According to scalar-relativistic Hartree-Fock, an isolated pair of neutral Li and Cs atoms (lowest electronic state found, classical scattering by the repulsive part of the potential, by centre-of-mass energy) (remark: not checked against measurements) has a momentum-transfer cross section (at 100 eV) of 2.63 Å², a momentum-transfer cross section (at 300 eV) of 1.30 Å², a momentum-transfer cross section (at 1000 eV) of 0.532 Å² and a momentum-transfer cross section (at 3000 eV) of 0.209 Å². According to optB88-vdW//rev-vdW-DF2, the reaction CpH* → (Cp)* + H* on N-terminated ε-TaN(10-11) (remark: the same calculation in rev-vdW-DF2 missed its lab check) has an activation barrier from the adsorbed reactant of 1.30 eV and an energy of the transition state relative to the gas-phase reactant of -1.33 eV. According to r2SCAN ΔSCF on HSE06 geometries, an O atom (bonded to 3 Hf at 2.10 to 2.12 Å; 1.7 Å into the amorphous HfO2 from the interface) in a stack of amorphous HfO2 on amorphous InGa3Zn2O8 (remark: atoms' shifts narrowly missed their lab check; one small model of the interface; includes this model's interface dipole) has a core-level O 1s binding-energy shift (relative to the mean line inside the amorphous InGa3Zn2O8) of -0.45 eV. At the r2SCAN+rVV10 level, WF₆ on amorphous SiO₂ with 2.1 trimethylsiloxy (OSiMe3) and 2.1 OH groups per nm² (adsorbed without dissociation, 0.69/nm²) (remark: distant slab atoms move, so it may depend on the cell's size; one small patch, and a learned potential made the glass; the surface is metastable, as it has a lower form) shows a shortest bond from adsorbate W to surface O of 2.18 Å, a shortest hydrogen bond (O-H···F, from the surface's H to the acceptor) of 1.87 Å and a largest change in W-F bond length on adsorption of 0.067 Å.